Calculated properties

PBEsol gives CaPtGe (space group P2$_{1}$/c) an energy of formation of -0.90 eV/atom. r2SCAN gives the (0001) surface of NiCu2 (space group P-3m1) (6.1 Å film) a work function of 4.93 eV. r2SCAN gives CuMgP$_{2}$O$_{7}$ (space group C2/c) a volume of 10.7 Å³/atom. LDA gives a neutral Hg-on-P antisite in Cs4HgP2 (space group R-3m) (28-atom cell) (remark: doubtful) a net spin moment of the cell of 0.000 μB and a largest spin moment on one atom of 0.000 μB. r2SCAN+SOC predicts that AuBi$_{2}$Sb (space group R$\bar{3}$m) has a density of states within about 0.2 eV of the Fermi level of 0.465 states/eV per atom and a mean Fermi velocity of 10.08 10⁵ m/s. PBEsol gives PuAl$_{4}$ (100) (space group Imma) (film thickness 4.4 Å) (remark: not the ground state) a net moment of 1.22 μB/atom. r2SCAN gives Cd4HgS2Se3 (space group Cm) a mean electron mass of 0.09 m_e. HISS gives CsRbK$_{2}$Pt$_{2}$Te$_{4}$ (space group C2) a calculated band gap of 1.97 eV. r2SCAN gives Cu3Zn (space group Pm-3m) a calculated band gap of 0.00 eV. HSE12s predicts that MgCd$_{2}$Zn$_{3}$O$_{6}$ (space group P31m) has a calculated band gap of 2.61 eV. PBEsol gives Nb substituting for Ta (next to 12 Co, 1 Ta and 3 W) in Ta3WCo8 (space group P3m1) (1 in 9) a substitution energy of 0.19 eV. r2SCAN predicts that a neutral Ag vacancy in CoAgAl2 (space group Fm-3m) (32-atom cell) has a mean outward shift of the defect site's first shell of neighbours of -0.222 Å and a largest shift of a host atom of 0.222 Å. MACE-MPA-0 (machine-learned potential) predicts that the (11-20) surface of PtPdNi2 (space group R-3m) (5.3 Å film) has a surface energy of 1.87 J/m2. HSE06 gives La$_{2}$Ni$_{4}$Sb$_{2}$CN (space group C2/m) a calculated band gap of 0.00 eV. HSE06 gives PbAt$_{2}$ (space group P6$_{3}$mc) a calculated smallest direct gap of 2.106 eV and a hole mass (harmonic mean over directions) of 0.523 m_e. r2SCAN+D3(BJ)+SOC predicts that K2Pt (space group Fm-3m) has a calculated widest gap near the Fermi level of 1.184 eV and a calculated gap between filled and empty levels of 1.184 eV. r2SCAN gives Mg$_\text{In}$ in PdCu$_{4}$In (space group F$\bar{4}$3m) (substitution level 1/4) a lattice constant a of 6.858 Å, a mean distance from the doped site to its 16 nearest neighbours of 2.865 Å and a change in volume per atom of -0.527 %. mBEEF gives HfCrFeAl (110) (space group F$\bar{4}$3m) (film thickness 6.5 Å) (remark: doubtful) a largest spin moment on one atom of 3.567 μB. PBEsol gives Heusler ScPd$_{2}$Sn (110) (film thickness 9.2 Å) a work function of 4.02 eV. optB86b-vdW gives LaYSiO₅ (space group No. 7) a calculated widest gap near the Fermi level of 4.782 eV and a calculated gap between filled and empty levels of 4.782 eV. r2SCAN+rVV10 predicts that Ni$_\text{Fe}$ in W$_{2}$FeB$_{2}$ (space group P4/mbm) (substitution level 1/6) has a density of states within about 0.4 eV of the Fermi level of 0.402 states/eV per atom, a spin polarisation near the Fermi level of -4.93 %, a net spin moment of the cell of 10.55 μB and a largest spin moment on one atom of 2.074 μB. rVV10 predicts that I (space group C2) has a lattice constant a of 7.731 Å, a lattice constant b of 4.470 Å and a lattice constant c of 14.81 Å. r2SCAN gives Ge substituting for As (4-fold site) in Mg4PbP2As2 (space group P4/mmm) (1 in 8) a substitution energy of 0.17 eV. r2SCAN+D4 predicts that CaZnPH (space group P63mc) has a calculated widest gap near the Fermi level of 1.184 eV and a calculated gap between filled and empty levels of 1.184 eV. r2SCAN+D3(BJ)-ATM predicts that He$_\text{i}^{0}$ in CdAl$_{2}$Te$_{4}$ (space group P$\bar{4}$2m) (supercell size: 28 atoms, reference: pure elements) has a defect formation energy of 0.48 eV. r2SCAN+rVV10 predicts that V$_{2}$WSi$_{6}$ (001) (space group C222) (film thickness 19.1 Å) has a density of states within about 0.2 eV of the Fermi level of 0.609 states/eV per atom. HISS predicts that the (10-10) surface of Ti2InN (space group P63/mmc) (5.3 Å film) has a calculated band gap of 0.00 eV. As measured, bulk Ti2InN (Cr2AlC type, P63/mmc) has a band gap of 0 eV (a metal, no gap). r2SCAN gives SrOsO$_{3}$ (001) (space group C2/m) (film thickness 12.3 Å) (remark: doubtful: the gap is so narrow that the bands may be crossed or inverted) a calculated smallest direct gap of 0.184 eV. LDA+U predicts that FeCuO$_{3}$ (0001) (space group R$\bar{3}$) (film thickness 4.5 Å) (remark: not the ground state; doubtful: it includes the strain energy of another functional's geometry) has a surface energy of 1.15 J/m2. optB88-vdW gives a 2D sheet of Hf$_{2}$SnS$_{6}$ (space group P$\bar{3}$1m) (layer count 3) an ionization energy of 6.99 eV. PBEsol predicts that Y$_{3}$Pt$_{2}$AuZn$_{3}$ (10$\bar{1}$0) (space group P$\bar{6}$2m) (film thickness 12.6 Å) has a density of states within about 0.2 eV of the Fermi level of 0.705 states/eV per atom. HSE06 gives RbNbS$_{3}$ (010) (space group Cmc2$_{1}$) (film thickness 12.2 Å) a calculated smallest direct gap of 0.486 eV.